| Compound | Symmetry | Theory | Result |
|---|---|---|---|
| InNb(PO4)2 | C2/m | DFT (r2SCAN) | electron density of states mass 2.3 m_e; effective density of conduction states at 300 K 8.7e+19 per cm³; distance to the next conduction band 0.13 eV; hole mass 4.7 m_e; hole density of states mass 7.8 m_e; effective density of valence states at 300 K 5.5e+20 per cm³ |
| SrRhF5 | C2/c | DFT (r2SCAN) | electron density of states mass 6.6 m_e; effective density of conduction states at 300 K 4.3e+20 per cm³; distance to the next conduction band 1.33 eV; hole mass 7.7 m_e; hole density of states mass 12 m_e; effective density of valence states at 300 K 9.8e+20 per cm³ |
| KErIn2I6 | #146 | r2SCAN+rVV10 | electron density of states mass 4.6 m_e; effective density of conduction states at 300 K 2.5e+20 per cm³; distance to the next conduction band 0.00 eV; hole mass 1.2 m_e; hole density of states mass 1.3 m_e; effective density of valence states at 300 K 3.6e+19 per cm³ |
| ordered Y2Se2.5S0.5 | #12 | r2SCAN+rVV10 | electron density of states mass 1.1 m_e; effective density of conduction states at 300 K 3e+19 per cm³; distance to the next conduction band 2.06 eV; hole mass 0.70 m_e; hole density of states mass 0.70 m_e; effective density of valence states at 300 K 1.5e+19 per cm³ |
| KTmSe2 | #166 | r2SCAN+rVV10 | electron density of states mass 1.3 m_e; effective density of conduction states at 300 K 3.9e+19 per cm³; distance to the next conduction band 2.39 eV; hole mass 0.67 m_e; hole density of states mass 1.3 m_e; effective density of valence states at 300 K 3.9e+19 per cm³ |
| Y2BiH3 | C2/m | DFT (r2SCAN) | electron density of states mass 0.80 m_e; effective density of conduction states at 300 K 1.8e+19 per cm³; distance to the next conduction band 0.93 eV; hole mass 0.25 m_e; hole density of states mass 0.41 m_e; effective density of valence states at 300 K 6.6e+18 per cm³ |
| Ba4LaTiNb3O15 | #156 | DFT (r2SCAN) | electron density of states mass 5.8 m_e; effective density of conduction states at 300 K 3.5e+20 per cm³; distance to the next conduction band 0.00 eV; hole mass 4.5 m_e; hole density of states mass 8.4 m_e; effective density of valence states at 300 K 6.1e+20 per cm³ |
| CsCaYF6 | #74 | DFT (r2SCAN) | electron density of states mass 0.59 m_e; effective density of conduction states at 300 K 1.1e+19 per cm³; distance to the next conduction band 1.49 eV; hole mass 15 m_e; hole density of states mass 17 m_e; effective density of valence states at 300 K 1.8e+21 per cm³ |
| Na2MnHf2Se6 | #12 | r2SCAN+rVV10 | electron density of states mass 1.4 m_e; effective density of conduction states at 300 K 4.3e+19 per cm³; distance to the next conduction band of its spin 0.06 eV; hole mass 2.8 m_e; hole density of states mass 4.7 m_e; effective density of valence states at 300 K 2.6e+20 per cm³ |
| C4H21NO6 | #11 | r2SCAN+rVV10 | electron density of states mass 0.88 m_e; effective density of conduction states at 300 K 2.1e+19 per cm³; distance to the next conduction band 1.26 eV; hole mass 7.5 m_e; hole density of states mass 7.1 m_e; effective density of valence states at 300 K 4.8e+20 per cm³ |
| tetragonal BiCoO3 | - | r2SCAN+U | electron density of states mass 3.0 m_e; effective density of conduction states at 300 K 1.3e+20 per cm³; distance to the next conduction band of its spin 0.04 eV; hole mass 1.3 m_e; hole density of states mass 2.5 m_e; effective density of valence states at 300 K 9.9e+19 per cm³ |
| (NH4)2MoS4 | #62 | r2SCAN+rVV10 | electron density of states mass 1.2 m_e; effective density of conduction states at 300 K 3.3e+19 per cm³; distance to the next conduction band 0.15 eV; hole mass 2.0 m_e; hole density of states mass 3.2 m_e; effective density of valence states at 300 K 1.4e+20 per cm³ |
| FrTiI3 | C2/m | r2SCAN+U+rVV10 | electron density of states mass 9.5 m_e; effective density of conduction states at 300 K 7.3e+20 per cm³; distance to the next conduction band of its spin 0.00 eV; hole mass 8.0 m_e; hole density of states mass 7.1 m_e; effective density of valence states at 300 K 4.7e+20 per cm³ |
| NaMnAlF6 | P-31c | r2SCAN+U | electron density of states mass 0.58 m_e; effective density of conduction states at 300 K 1.1e+19 per cm³; distance to the next conduction band of its spin 0.80 eV; distance to the next valence band of its spin 0.00 eV |
| MgZn2TeO6 | #15 | DFT (r2SCAN) | electron density of states mass 0.35 m_e; effective density of conduction states at 300 K 5.2e+18 per cm³; distance to the next conduction band 1.93 eV; hole mass 4.2 m_e; hole density of states mass 4.4 m_e; effective density of valence states at 300 K 2.3e+20 per cm³ |
| RbLi2TeI | #107 | r2SCAN+rVV10 | electron density of states mass 0.35 m_e; effective density of conduction states at 300 K 5.2e+18 per cm³; distance to the next conduction band 0.88 eV; hole mass 1.2 m_e; hole density of states mass 6.5 m_e; effective density of valence states at 300 K 4.2e+20 per cm³ |
| C14H20CoN10O8 | #2 | r2SCAN+rVV10 | electron density of states mass 13 m_e; effective density of conduction states at 300 K 1.2e+21 per cm³; distance to the next conduction band of its spin 0.63 eV; distance to the conduction bottom of the other spin 0.67 eV; hole density of states mass 11 m_e; effective density of valence states at 300 K 9.2e+20 per cm³ |
| BaMnSnSe4 | Fdd2 | r2SCAN+rVV10 | electron density of states mass 1.6 m_e; effective density of conduction states at 300 K 4.9e+19 per cm³; distance to the next conduction band of its spin 0.06 eV; hole mass 8.1 m_e; hole density of states mass 6.9 m_e; effective density of valence states at 300 K 4.6e+20 per cm³ |
| AgTlAt2 | I4/mcm | r2SCAN+rVV10 | electron density of states mass 0.36 m_e; effective density of conduction states at 300 K 5.4e+18 per cm³; distance to the next conduction band 1.16 eV; hole mass 0.84 m_e; hole density of states mass 0.73 m_e; effective density of valence states at 300 K 1.6e+19 per cm³ |
| Ba2MnSi2O7 | #136 | r2SCAN+U | electron density of states mass 0.50 m_e; effective density of conduction states at 300 K 8.8e+18 per cm³; distance to the next conduction band of its spin 0.62 eV; hole density of states mass 29 m_e; effective density of valence states at 300 K 3.9e+21 per cm³; distance to the next valence band of its spin 0.00 eV |
| SrRuF6 | #5 | DFT (r2SCAN) | electron density of states mass 31 m_e; effective density of conduction states at 300 K 4.3e+21 per cm³; distance to the next conduction band of its spin 0.00 eV; hole density of states mass 28 m_e; effective density of valence states at 300 K 3.7e+21 per cm³; distance to the next valence band of its spin 0.03 eV |
| K4Ti2(O2)2F8·H2O | #15 | DFT (r2SCAN) | electron density of states mass 34 m_e; effective density of conduction states at 300 K 5e+21 per cm³; distance to the next conduction band 0.00 eV; hole mass 29 m_e; hole density of states mass 17 m_e; effective density of valence states at 300 K 1.7e+21 per cm³ |
| double perovskite Sr2CrSbO6 | #87 | r2SCAN+U | electron density of states mass 0.77 m_e; effective density of conduction states at 300 K 1.7e+19 per cm³; distance to the next conduction band of its spin 0.19 eV; hole mass 4.2 m_e; hole density of states mass 4.1 m_e; effective density of valence states at 300 K 2.1e+20 per cm³ |
| KCu2IBrCl | #11 | r2SCAN+rVV10 | electron density of states mass 0.39 m_e; effective density of conduction states at 300 K 6.1e+18 per cm³; distance to the next conduction band 1.19 eV; hole mass 5.1 m_e; hole density of states mass 5.7 m_e; effective density of valence states at 300 K 3.4e+20 per cm³ |
| TlCaCo2Br8 | #2 | r2SCAN+U+rVV10 | electron density of states mass 3.1 m_e; effective density of conduction states at 300 K 1.4e+20 per cm³; distance to the next conduction band of its spin 2.50 eV; hole mass 5.9 m_e; hole density of states mass 7.1 m_e; effective density of valence states at 300 K 4.7e+20 per cm³ |
| KNdTe4 | #125 | r2SCAN+rVV10 | electron density of states mass 2.5 m_e; effective density of conduction states at 300 K 9.7e+19 per cm³; distance to the next conduction band 0.20 eV; hole mass 0.39 m_e; hole density of states mass 0.78 m_e; effective density of valence states at 300 K 1.7e+19 per cm³ |
| KSO3Cl | P-3m1 | DFT (r2SCAN) | electron density of states mass 1.2 m_e; effective density of conduction states at 300 K 3.2e+19 per cm³; distance to the next conduction band 0.64 eV; hole mass 14 m_e; hole density of states mass 16 m_e; effective density of valence states at 300 K 1.6e+21 per cm³ |
| La3TiO4Cl5 | Pnma | DFT (r2SCAN) | electron density of states mass 4.9 m_e; effective density of conduction states at 300 K 2.7e+20 per cm³; distance to the next conduction band 0.00 eV; hole mass 1.9 m_e; hole density of states mass 1.8 m_e; effective density of valence states at 300 K 5.8e+19 per cm³ |
| LiCrVO4 | #74 | r2SCAN+U | electron density of states mass 3.7 m_e; effective density of conduction states at 300 K 1.8e+20 per cm³; distance to the next conduction band of its spin 0.12 eV; hole mass 7.7 m_e; hole density of states mass 5.6 m_e; effective density of valence states at 300 K 3.4e+20 per cm³ |
| C12H24Br2FeN24O6 | #2 | r2SCAN+rVV10 | electron density of states mass 9.0 m_e; effective density of conduction states at 300 K 6.7e+20 per cm³; distance to the next conduction band 0.00 eV; hole mass 17 m_e; hole density of states mass 8.7 m_e; effective density of valence states at 300 K 6.5e+20 per cm³ |
| CsPbYBr6 | #149 | r2SCAN+rVV10 | electron density of states mass 3.2 m_e; effective density of conduction states at 300 K 1.4e+20 per cm³; distance to the next conduction band 0.09 eV; hole mass 5.3 m_e; hole density of states mass 5.6 m_e; effective density of valence states at 300 K 3.3e+20 per cm³ |
| C30H38S12 | #2 | r2SCAN+rVV10 | electron density of states mass 6.1 m_e; effective density of conduction states at 300 K 3.8e+20 per cm³; distance to the next conduction band 0.19 eV; hole mass 8.0 m_e; hole density of states mass 6.3 m_e; effective density of valence states at 300 K 4e+20 per cm³ |